DFT results

YPdGa2 [Cmcm]
functional: r²SCAN
mass per unit volume: 7.58 g/cm3
energy relative to the most stable decomposition products: -22 meV atom⁻¹
cohesive energy per atom: 4.33 eV per atom
D(E_F): 0.38 per eV per atom

orthorhombic Al1 Ca5 [Pnma]
functional: r²SCAN
maximum on-site magnetic moment: 0.12 μB
net magnetization: 0.02 T
magnitude of the spin polarisation of the Fermi-level density of states: 3 %

tetragonal La4 Pb1 Se3 [I4/mmm]
functional: the Boltzmann equation for a metal (r²SCAN, scaled by Ziman's formula, with PBEsol's spin-orbit correction)
r2SCAN Ziman electron-phonon resistivity at 77 K, SOC-corrected where applicable: 6.95 micro-ohm cm

trigonal Bi4 Mg5 Nd1 [P-3m1]
functional: r²SCAN
shear modulus of elasticity: 17 GPa
Young's modulus E: 45 GPa